Simulation summary

Ruddlesden-Popper Sr5Ti4O13 in which potassium occupies 1 of the Sr sites and tantalum occupies 1 of the Ti sites in each 2-formula-unit cell, lowest-energy arrangement found, stress-free, space group C2, axes of the ideal Ruddlesden-Popper cell with a ≤ b by r²SCAN+rVV10 (remark: not checked against measurements; includes local shifts around the defects) => average Ti polar off-centering along a 0.000 Å, mean polar off-centring of titanium along the b axis 0.000 Å, mean polar off-centring of titanium along the c axis 0.040 Å
H interstitial (H_i) near the interface, m-HfO2(001) on a-SiO2, host a-SiO2, depth from interface 2: 0.2 Å, bonded neighbors: 1 O at q = +2, 1 Hf and 1 Si at q = -1 by HSE (remark: one site in one model; a metastable level; includes a wider rearrangement of the stack; its rebonding leaves an atom further out short of a bond; the H stays a proton, with its electrons on the stack's own atoms; this method missed its lab check) => defect level (+1/0) measured from the valence band edge of monoclinic HfO2 4.71 eV, (+1/0) trap depth below the conduction band of monoclinic HfO2 (EC − ET) 0.98 eV, +1/0 CTL referenced to the VBM of amorphous SiO2 5.32 eV, (+1/0) charge transition level below the CBM of amorphous SiO2 2.15 eV, defect level (0/-1) measured from the valence band edge of monoclinic HfO2 3.68 eV, (0/-1) trap depth below the conduction band of monoclinic HfO2 (EC − ET) 2.00 eV
adsorbed Cl atom on the Si-terminated NiSi2(111) surface precovered with 3.5 CH3/nm², supercell area of 1.15 nm² by RPBE//rev-vdW-DF2 (remark: the same calculation in rev-vdW-DF2 missed its lab check on clean surfaces) => adsorption energy ΔE_ads (exothermic negative) -3.12 eV, change in adsorption energy relative to the clean surface (positive = weaker binding) 0.09 eV
bare anatase TiO2(001), recoil ejection of O from the surface, O recoil perpendicular to and away from the surface, site 0.92 Å below the outermost atom, 3 O–Ti surface bonds, cell area 1.28 nm², 0 K by r²SCAN+rVV10 on r²SCAN geometries (remark: not checked against measurements) => single-point removal energy of neutral O with no geometry optimization 8.67 eV